{"formula": "ErZr3Ru4", "sg": "Im-3m", "case": "(111) surface", "xc": "r2SCAN+U", "γ_surf [J m⁻²]": 2.5}
{"formula": "trigonal ScBa3SbTeS3(11-20) surface", "sg": "P-3", "xc": "r2SCAN+rVV10", "γ_surf [J m⁻²]": 0.6}
{"formula": "HfTiB4", "sg": "P6/mmm", "case": "(10-12) surface", "xc": "DFT (r2SCAN)", "γ_surf [J m⁻²]": 3.1}
{"formula": "orthorhombic Hf2YCaN4(001) surface", "sg": "Imma", "xc": "DFT (r2SCAN)", "γ_surf [J m⁻²]": 1.3}
{"formula": "triclinic Ni13Co2(112) surface", "sg": "P-1", "xc": "DFT (r2SCAN)", "γ_surf [J m⁻²]": 2.2}
{"formula": "tetragonal ZnCuS2(211) surface", "sg": "I-42d", "xc": "DFT (r2SCAN)", "γ_surf [J m⁻²]": 0.6}
{"formula": "tetragonal Ga4CuSc(116) surface", "sg": "I4/mmm", "xc": "DFT (PBEsol)", "γ_surf [J m⁻²]": 1.0}
{"formula": "cubic IrMo6Si(210) surface", "sg": "Pm-3", "xc": "DFT (PBEsol)", "γ_surf [J m⁻²]": 3.1}
{"formula": "PON", "sg": "P212121", "case": "(010) surface", "xc": "DFT (r2SCAN)", "γ_surf [J m⁻²]": 1.2}
{"formula": "orthorhombic PtPdOs2Zr2Hf2Sb4(100) surface", "sg": "Pmm2", "xc": "DFT (r2SCAN)", "γ_surf [J m⁻²]": 1.8}
{"formula": "Co5Ir", "sg": "P-62m", "case": "(0001) surface", "xc": "DFT (r2SCAN)", "γ_surf [J m⁻²]": 2.2}
{"formula": "hexagonal MoScC2(20-21) surface", "sg": "P6_3/mmc", "xc": "DFT (r2SCAN)", "remark": "perhaps lowered by a distortion", "γ_surf [J m⁻²]": 2.2}
{"formula": "rhombohedral Ga12Sc7Y9La3SbO48(02-21) surface", "sg": "R3", "xc": "DFT (r2SCAN)", "remark": "may be polar", "γ_surf [J m⁻²]": 1.4}
{"formula": "trigonal RbCs2O(10-14) surface", "sg": "P-3m1", "xc": "r2SCAN+rVV10", "γ_surf [J m⁻²]": 0.1}
{"formula": "GaTi2N MAX phase(10-10) surface", "xc": "DFT (r2SCAN)", "γ_surf [J m⁻²]": 1.8}
{"formula": "orthorhombic ordered Hg0.25Zn0.75Se(230) surface", "sg": "Pmn2_1", "xc": "r2SCAN+rVV10", "γ_surf [J m⁻²]": 0.4}
{"formula": "hexagonal BaGe3(10-11) surface", "sg": "P6_3/mmc", "xc": "DFT (r2SCAN)", "γ_surf [J m⁻²]": 0.4}
{"formula": "monoclinic V5MnCl12(13-5) surface", "sg": "C2/m", "xc": "r2SCAN+U+rVV10", "γ_surf [J m⁻²]": 0.4}
{"formula": "orthorhombic TlCs2As7(111) surface", "sg": "P2_12_12_1", "xc": "r2SCAN+rVV10", "remark": "perhaps lowered by a distortion", "γ_surf [J m⁻²]": 0.3}
{"formula": "ZnSiAs2", "sg": "R3m", "case": "(01-18) surface", "xc": "r2SCAN+rVV10", "γ_surf [J m⁻²]": 0.7}
{"formula": "β-NaFeO2-type ZnGeN2(100) surface", "xc": "DFT (r2SCAN)", "γ_surf [J m⁻²]": 1.8}
{"formula": "ScPtBe", "sg": "Cmcm", "case": "(011) surface", "xc": "DFT (r2SCAN)", "γ_surf [J m⁻²]": 1.6}
{"formula": "NdHf3S6", "sg": "Cmcm", "case": "(001) surface", "xc": "r2SCAN+rVV10", "γ_surf [J m⁻²]": 0.7}
{"formula": "rhombohedral TiAl9Cu5S20(10-17) surface", "sg": "R-3m", "xc": "DFT (r2SCAN)", "γ_surf [J m⁻²]": 0.6}